HgNiGe2O6 (C2/c) / r2SCAN+U shifted to the HSE06 gap / onset of direct absorption at 1 per μm 3.62 eV / computed onset above band gap 0.75 eV / onset of direct absorption at 10 per μm 4.50 eV / direct absorption at 589 nm 0.00 per μm / efficiency of an ideal solar cell 0.5 μm thick by direct absorption 1.2 %
V2Co4Ni3 (C2/m) / r²SCAN / mean Bader basin volume (V) 9.2 Å³ / mean Bader basin volume (Co) 11.5 Å³ / mean Bader basin volume (Ni) 11.6 Å³